Computed values

Sc4HfN5 [C2/m], (31-2) surface, slab: large by BEEF-vdW, on RPBE's structures → BEEF-vdW hydrogen adsorption energy E_ads 0.15 eV